r2SCAN with HSE06 band edges predicts that the Cl_{S} defect in YPS (Pnma, #62) (4c position, (x, y, z) = (0.49, 0.25, 0.69)) has a transition level above valence band (+1/0) of 0.89 eV and a transition level below conduction band (+1/0) of 0.02 eV.